First-principles data

spinel CdCr2Se4 [Fd-3m]; r2SCAN+DMFT at 600 K with a fixed double counting; percentage of magnetic-ion-derived states at the poorer edge of the DMFT gap Eg, reported as 0 if Eg is zero or set by a wide band: 40 %; mean persistent Cr moment (DMFT): 3.22 μ_B
Co2PS3 [P21], double counting: fixed, bands: r2scan, kelvin: 600; r2SCAN+DMFT at 600 K with no U on the anions and a fixed double counting; percentage of magnetic-ion-derived states at the poorer edge of the DMFT gap Eg, reported as 0 if Eg is zero or set by a wide band: 0.00 %